With PBEsol+D3(BJ), we obtain for Cd2ZnO3 (space group #9) (remark: doubtful: it includes the strain energy of another functional's geometry) a ΔHf of -1.13 eV atom⁻¹.
With PBEsol, we obtain for ordered Mg0.2Zn0.8Se0.2Te0.8 (space group #160) (under an applied pressure of 2 GPa) (remark: doubtful) a relative permittivity εr (electronic contribution, averaged over directions) of 8.081 and a mean long-wavelength refractive index of 2.843.
With HSE06, we obtain for Rb4HgP2 (space group #166) (remark: without LO-TO splitting) a maximum zone-center phonon frequency (no LO-TO splitting) of 325 cm-1.
With AM05, we obtain for ZnGa2S4 (space group P-42m) (remark: without LO-TO splitting) a maximum zone-center phonon frequency (no LO-TO splitting) of 342 cm-1.
With r2SCAN, we obtain for ordered FrNaTe0.75Se0.25 (space group #107) (uniaxially strained by +1% along [110]) (remark: without LO-TO splitting) a maximum zone-center phonon frequency (no LO-TO splitting) of 184 cm-1.
Calculations on IrNi2MgB (space group #123) with PET-OMat-S (machine-learned potential) yield a modulus of rigidity (Hill average) of 85.20 GPa, a Hill Young's modulus EH of 220.1 GPa, a single-crystal elastic constant C11 of 321.2 GPa, a single-crystal elastic constant C12 of 87.23 GPa, a single-crystal elastic constant C13 of 79.72 GPa and a single-crystal elastic constant C33 of 467.8 GPa.
Calculations on Li2Ba2ZrS5 (space group #12) with rSCAN (remark: doubtful: it includes the strain energy of another functional's geometry) yield a ΔHf of -2.01 eV atom⁻¹.
With PET-OMat-S (machine-learned potential), we obtain for Ta3WN4 (space group #187) a modulus of rigidity (Hill average) of 203.4 GPa, a Hill Young's modulus EH of 509.4 GPa, a single-crystal elastic constant C11 of 629.3 GPa, a single-crystal elastic constant C12 of 192.4 GPa, a single-crystal elastic constant C13 of 185.3 GPa and a single-crystal elastic constant C33 of 704.9 GPa.
With EAM (force field), we obtain for Ti4AuAg (space group #123) (remark: doubtful: it relaxed to a cell whose proportions differ from the given one's by over 8%) a min. optical phonon freq. at Γ (imag. as negative) of 52.32 cm-1.
With r2SCAN, we obtain for ordered CeMnSi0.25Ge0.75 (space group #107) (under an applied pressure of 5 GPa) a mean atomic volume of 18.1 Å³ per atom.
With HSE06, we obtain for Ag2Ga2GeO6 (space group #12) (under an applied pressure of 6 GPa) a calculated smallest direct gap of 2.631 eV.
Calculations on VRuO4 (space group #65) with HSE06 yield a mean atomic volume of 9.8 Å³ per atom.